DFT results

r2SCAN+rVV10 predicts that RbLaTeSe (R3m, rhombohedral) has a VB1–VB2 splitting of 0.00 eV.
r2SCAN gives La2SnO5 (Pbam) a VB1–VB2 splitting of 0.00 eV.
r2SCAN+rVV10 gives C20H24N2O6 (P-1, triclinic) a VB1–VB2 splitting of 0.34 eV.
r2SCAN gives Ac2In(SH)S4 (Cmc2_1, orthorhombic) a VB1–VB2 splitting of 0.11 eV.
r2SCAN+rVV10 gives C9H3BrOS2 (P-1) a VB1–VB2 splitting of 0.05 eV.
r2SCAN+rVV10 predicts that CsZnInCl4 (P2_1/m, monoclinic) has a VB1–VB2 splitting of 0.00 eV.
r2SCAN predicts that CaMg2Ga2N4 (Cm, monoclinic) has a VB1–VB2 splitting of 0.01 eV.
r2SCAN+rVV10 gives Rb6AlSb3 (P2_1/m, monoclinic) a VB1–VB2 splitting of 0.16 eV.
r2SCAN+rVV10 predicts that Cs6Br3ClF2 (C2/m, monoclinic) has a VB1–VB2 splitting of 0.00 eV.
r2SCAN predicts that CsCu2F7 (C2/c, monoclinic) has a VB1–VB2 splitting of 0.00 eV.
r2SCAN gives NaCuThS3 (Cmcm, orthorhombic) a VB1–VB2 splitting of 0.00 eV.
r2SCAN predicts that CsRbCaH4 (I4mm, tetragonal) has a VB1–VB2 splitting of 0.19 eV.
r2SCAN gives monoclinic Li6PS5I a VB1–VB2 splitting of 0.01 eV.
r2SCAN+U+rVV10 gives K2LiCoCl6 (P-3m1, trigonal) a VB1–VB2 splitting of 0.19 eV.
r2SCAN+rVV10 gives C2H14N2O6P2 (P2_1/c, monoclinic) a VB1–VB2 splitting of 0.00 eV.
r2SCAN+rVV10 gives CaSn(H2PO2)6 (R-3) a VB1–VB2 splitting of 0.16 eV.